{"formula": "TaVFe2P2", "sg": "Pmn21, no. 31", "xc": "GGA-PBEsol", "formation enthalpy [eV/atom]": -0.93}
{"formula": "AgCu2I4", "sg": "C2, no. 5", "xc": "r²SCAN", "a-axis lattice constant [Å]": 8.737, "b-axis lattice constant [Å]": 11.90, "c-axis lattice parameter [Å]": 6.178, "theoretical density [g/cc]": 5.430, "average nearest-neighbour interatomic distance [Å]": 2.614, "mean interatomic distance between copper and its 4 nearest neighbouring atoms [Å]": 2.585}
{"formula": "fluorite PaO2", "xc": "r²SCAN", "calculated bandgap [eV]": 0.00}
{"formula": "KNa2YI6", "sg": "R3, no. 146", "case": "neutral sodium vacancy (site 1 of 2), supercell of 30 atoms", "xc": "r²SCAN", "average nearest-neighbor outward relaxation at the defect site [Å]": 0.032, "largest displacement of a host atom [Å]": 2.366}
{"formula": "CaCu4Si3", "sg": "P4/mmm, no. 123", "case": "bismuth-for-silicon substitution (5-fold site), on 1 of 12 sublattice sites", "xc": "SevenNet-0 (machine-learned potential)", "substitution energy E_sub [eV]": 0.88}
{"formula": "BaTiO3", "sg": "C2221, no. 20", "case": "scandium-for-titanium substitution (site 2 of 2), on 1 of 6 sublattice sites", "xc": "vdW-DF-C09", "remark": "doubtful: it includes the strain energy of another functional's geometry", "substitution energy E_sub [eV]": 1.89}
{"formula": "Cs2AgNbS4", "sg": "Fddd, no. 70", "case": "(010) slab, 10.6-Å-thick slab", "xc": "HSE", "average nearest-neighbour interatomic distance [Å]": 2.596, "extent of the slab's atomic coordinates along the surface normal [Å]": 9.555, "min. internuclear distance [Å]": 2.266}
{"formula": "Y6MoSb2", "sg": "P-62m", "case": "(10-10) surface, 14.0 Å film", "xc": "r²SCAN", "electronic DOS in a window of about ±0.2 eV centered on the Fermi energy [states/eV per atom]": 0.723}